{"compound": "β-Si3N4", "system": "point defect Si_N, charge 0, spin 1/2, on the N site with 3 Si at a mean 1.73 Å, about C3h symmetry, nucleus: N with 3 Si at 1.76 Å, 2.83 Å from the atom with the most spin, mean of 2 alike", "method": "r²SCAN on HSE06 geometries", "remark": "this charge is never the stable one; in a test radical the isotropic part was over 25% off the all-electron value", "isotropic ¹⁴N hyperfine coupling a [MHz]": 24.6, "axial ¹⁴N hyperfine coupling b (A∥ = a + 2b) [MHz]": 4.76}